{"compound": "CdZn2SSe2(100)", "space_group": "I-4m2", "system": "thickness t = 10.0 Å", "method": "HISS", "electron affinity [eV]": 3.64}
{"compound": "InGa3PSb3(010)", "space_group": "P1", "system": "thickness t = 6.4 Å", "method": "HSE06", "electron affinity [eV]": 4.48}